crystal & space group & case & functional & remark & result \\
\hline
4H-silicon carbide & #186 & pair made of antisite silicon on the carbon sublattice and oxygen replacing carbon, charge-state-specific ground-state geometry & DFT-r2SCAN & not checked against measurements & lowest principal elastic dipole moment at charge 0 (positive sign: defect expands the lattice) 8.7 eV; median of the three elastic dipole tensor eigenvalues for the defect with charge 0 (positive when the crystal tends to expand) 24.8 eV; largest eigenvalue of the defect force-dipole tensor at charge 0 (positive when the defect expands the lattice) 39.9 eV \\
hydroxylated wurtzite ZnO(0001) with a bridging OH density of 5.6 × 10¹⁴ cm⁻² & - & C atom (in C5H7O2; bonded to O and 2 C; one of 2 alike) of reacted acetylacetone (enol) (split into C5H7O2 (on Zn) and H (on O)), adsorption density 0.92 nm⁻² & r²SCAN ΔSCF on r²SCAN+rVV10 geometries & not checked against measurements; the slab has an unscreened polarization field; other products may be lower; less sure, as electrons probably drifted into a level that the hole pulls down & ΔEB(C 1s) relative to C bonded to O and 2 C in the free Hacac molecule, C–O 1.25 Å, C–C 1.43–1.50 Å -2.44 eV; final-state (screening) part of the C 1s shift (relative to C bonded to O and 2 C in gaseous Hacac, C-O 1.25 Å, C-C 1.43 to 1.50 Å) -1.62 eV \\
tin silicate model compound SiF3-OSn(OH)3 undergoing Si–O cleavage by OH⁻ in aqueous medium & - & 3 extra explicit H2O, [etchant] = 1 M, associative pathway & ωB97M-V/SMD//B3LYP-D4 & this method missed its lab check; includes the metal's uptake of water; the metal may hold too few waters; forms with a further bridge, which can be much lower, were left out & Gibbs free energy change for forming the third intermediate (adduct) from the isolated reactants at 25 °C -108.0 kJ mol⁻¹; G(INT4, adduct) − G(separated reactants) at 25 °C -104.8 kJ mol⁻¹; Gibbs free energy of the fifth transition state (Si–O bond cleavage) relative to the separated reactants at 25 °C -81.7 kJ mol⁻¹; Gibbs free energy of the product complex relative to the separated reactants at 25 °C -106.6 kJ mol⁻¹ \\
SiH3(NMe2) adsorbed on bare GaP(110) & - & coverage 0.80 per nm², intact & r²SCAN+rVV10 & - & shortest bond from adsorbate N to surface Ga 2.17 Å; maximum change in Si–N bond length upon adsorption 0.090 Å; maximum change in C–N bond length upon adsorption 0.039 Å; maximum change in Si–H bond length upon adsorption -0.014 Å \\
α-alumina & #167 & pair made of magnesium replacing aluminum and lanthanum replacing aluminum, charge 0, spin 1/2, about C1 symmetry, nucleus: Mg with 6 O at 1.89 to 2.27 Å, part of the defect, 2.27 Å from the atom with the most spin & DFT-HSE06 & the isotropic part lacks core polarization & principal value of A(²⁵Mg) with the lowest magnitude 2.82 MHz; intermediate-magnitude principal value of the ²⁵Mg hyperfine tensor 2.97 MHz; largest-magnitude principal value of the ²⁵Mg hyperfine tensor 3.29 MHz \\
α-cristobalite SiO2(101) with 4.9 single silanols per nm² & - & band of the bend of OH bonded to Si (mixed with the Si-O stretch of OH bonded to Si; motion of the slab's own bonds; the 3rd highest in wavenumber of 4 such; one mode per cell) at the reacting site after the step O-Ru(C5H5)* + HCOOH → O-Ru(O2CH)* + CpH (earlier: RuCp2 binds at O-H and loses Cp as CpH), 1.6 nm² cell & DFT-PBEsol & such values missed their lab check in r2SCAN+rVV10; the product may have lower forms & ν̃_harm 898 cm^-1 \\
monoclinic HfO2 & P21/c & Se on O's site, charge +3, spin 1/2, on the O site with 3 Hf at a mean 2.08 Å, about C1 symmetry, nucleus: O with 4 Hf at 2.12 to 2.39 Å, 3.14 Å from the atom with the most spin & DFT-HSE06 & this charge is never the stable one & p-orbital spin population in the atom's PAW sphere 0.021 electrons \\
amorphous In-Ga-Zn oxide (In:Ga:Zn = 1:4:1) & - & O atom (neighbours Ga at 1.84 Å (which has 5 O), Ga at 1.89 Å (5 O), Ga at 2.01 Å (6 O)), defect-free, quenched sample 3, 1 eV broadening, energy scale calibrated to ZnO's measured peak & LAK with a full core hole on r²SCAN geometries & such values missed their lab check; a learned potential made the glass & O K-edge onset energy (σ = 0.25 Mb) 532.65 eV; absorption-weighted mean photon energy ⟨E⟩ at the O K edge from 528 to 548 eV 538.94 eV; location of the 1st of 3 maxima in the O K-edge absorption cross-section 535.2 eV; absorption peak position E_peak at the O K edge (peak 2 of 3) 538.1 eV; photon energy at the 3rd of 3 O K-edge absorption maxima 539.9 eV \\